Simulation summary

Ge₂SnSe₂Te₂ (C2/m); TASK; calculated VBM–CBM gap 0.00 eV
Mo2Cr3Fe (R-3m); MACE-MPA-0 (machine-learned potential); GH 77.92 GPa; E_Hill 203.0 GPa; elastic constant C11 284.5 GPa; elastic constant C12 119.1 GPa; elastic constant C13 114.4 GPa; elastic constant C33 278.4 GPa
W₂S₃Se (R3m), R3m configuration, 20% heteroatomic pairs; r²SCAN+D3(BJ); enthalpy of formation -0.89 eV per atom
PbZrO3 (Pbam), +2% biaxial strain in the (001) plane; GW (G0W0 from r²SCAN); calculated VBM–CBM gap 3.75 eV